Computed values

* PtVTiS6 (space group Cm), biaxially strained by -2% in the (010) plane: LDA average volume per atom 16.5 A^3/atom
* HfCuLa3S7 (space group P63): GGA-PBEsol harmonic average of the effective mass of holes over crystal directions 1.304 m₀
* V2Co (space group I4/mcm): HSE C33 417.9 GPa, C44 75.47 GPa, Hill-averaged Poisson ratio 0.398, longitudinal wave speed cL in a polycrystal 6.459 km s⁻¹, shear sound speed (polycrystalline) 2.660 km s⁻¹, θD from the mean sound velocity 389.6 K
* Cu4W (space group R-3m), using the WPd4 cell parameters: HSE calculated Eg 0.00 eV
* HgCdPb2Se4 (space group P3m1): optPBE-vdW calculated minimum direct energy gap 0.466 eV
* Pt5AlGe (space group P4/mmm): PET-OMAD-S (machine-learned potential) enthalpy of formation -0.58 eV/atom
* ScYSe (space group P4/nmm): r²SCAN lattice parameter along the a axis 4.042 Å, c 8.047 Å, D_calc 5.376 g/cm^3, mean distance to the closest neighbouring atom 2.910 Å, minimum first-shell distance around Sc 2.858 Å, longest Sc bond length in the first coordination shell 2.887 Å
* Pd4ZrHf3Ge4 (space group Pm), biaxially strained by +1% in the (001) plane: r²SCAN energy relative to the unstrained structure 2.941 meV per atom, avg. in-plane stress (+ = tension) 2.752 GPa
* CdNi5As (space group P4/mmm): r²SCAN D(E) averaged from about 0.2 eV below to about 0.2 eV above EF 0.915 states/eV per atom
* Ag5CrP (space group P4/mmm): GGA-PBEsol (remark: not the ground state) D(E) averaged from about 0.2 eV below to about 0.2 eV above EF 0.406 states/eV per atom, spin polarization near the Fermi level 30.21 %, highest spin magnetic moment among all atomic sites 3.813 μ_B, orbital part of the moment on the most strongly magnetic element -0.025 μ_B
* Fe2Ba2O5 (space group P4/mmm), moments aligned ↑↑↓↓: GGA-PBEsol mean distance to the closest neighbouring atom 2.105 Å
* C2H6N4Se2 (space group P21/c), pressure: 3 GPa: PET-MAD-S 1.6+D3(BJ) (machine-learned potential) average volume per atom 9.8 A^3/atom
* Ta4IrZn3 (space group Pmmm): r²SCAN average volume per atom 15.8 A^3/atom
* Al2Ca2O5 (space group Immm): HSE calculated minimum direct energy gap 3.793 eV
* NbHfCSi (space group R3m): MACE-MPA-0 (machine-learned potential) compression modulus 160 GPa
* Mn2FePt9 (space group P-3m1): r²SCAN D(E) averaged from about 0.4 eV below to about 0.4 eV above EF 0.625 states/eV per atom, spin polarization near the Fermi level 9.24 %, highest spin magnetic moment among all atomic sites 4.147 μ_B
* Al6TiNi3Pt2 (space group Amm2), under uniaxial strain of +2.25% in the [100] direction: r²SCAN lattice parameter along the a axis 2.909 Å, b 6.497 Å, c 17.12 Å, D_calc 7.962 g/cm^3, mean distance to the closest neighbouring atom 2.530 Å, minimum first-shell distance around Pt 2.591 Å
* C2MgN2Se2 (space group P21/c), pressure: 1.5 GPa: HSE12s calculated Eg 3.94 eV
* AuCs5Cl4 (space group C2/m): WC (remark: doubtful) electron effective mass 0.95 m₀
* MoTiAs2 (space group Pmc21): GGA-PBEsol D(E) averaged from about 0.2 eV below to about 0.2 eV above EF 0.435 states/eV per atom
* SnInTi4C2 (space group P-6m2): GGA-PBEsol average volume per atom 14.6 A^3/atom
* W2Nb4Si3Ge (space group Amm2): SOGGA D(E) averaged from about 0.4 eV below to about 0.4 eV above EF 0.608 states/eV per atom
* Ir6Al5Si (space group Cmmm): GGA-PBEsol enthalpy of formation -0.82 eV/atom
* Pb2CoWO6 (space group Fm-3m): TPSS magnetic moment per atom 0.30 Bohr magnetons per atom
* FeO (space group P63/mmc), uud spin arrangement: MS-PBEl (remark: doubtful: the cells may be in different spin or electronic states, so their differences needn't come from the stated change) D(E) averaged from about 0.4 eV below to about 0.4 eV above EF 0.461 states/eV per atom, spin polarization near the Fermi level -39.60 %, energy difference E − E(ferromagnetic start) 3.623 meV per Fe atom
* Y2IrNi3 (space group R-3m): PET-OMat-S (machine-learned potential) C44 54.02 GPa, Hill-averaged Poisson ratio 0.319, longitudinal wave speed cL in a polycrystal 4.662 km s⁻¹, shear sound speed (polycrystalline) 2.404 km s⁻¹, θD from the mean sound velocity 318.0 K
* PtSn2HfSe8 (space group P2/m): r2SCAN+rVV10 electron effective mass 0.48 m₀
* Pb2Ag6Ca (space group P4/mmm): r²SCAN (remark: doubtful: the k-mesh, or the interpolation on it, may be too coarse) D(E) averaged from about 0.2 eV below to about 0.2 eV above EF 0.337 states/eV per atom
* α-tetrathiafulvalene (C6H4S4): HSE06+D3(BJ) calculated minimum direct energy gap 2.192 eV, harmonic average of the effective mass of holes over crystal directions 1.980 m₀
* Zr2PtS2Se4 (space group P3m1): r2SCAN+rVV10 harmonic average of the effective mass of holes over crystal directions 0.301 m₀
* HfVCN (space group R3m), +1.5% strain along [1-100], no Poisson relaxation: PET-MAD-S 1.6 (machine-learned potential) energy relative to the unstrained structure 3.284 meV per atom, axial stress under uniaxial loading (tensile positive) 6.628 GPa
* HfAg2Br5I (space group I4mm): M11 lowest photon energy hν with α ≥ 10 μm⁻¹ 8.100 eV, spectral reflectance at 589 nm 6.510 %, real refractive index (589 nm) 1.685, k (589 nm) 0.000, real refractive index (193 nm) 1.882, k (193 nm) 0.000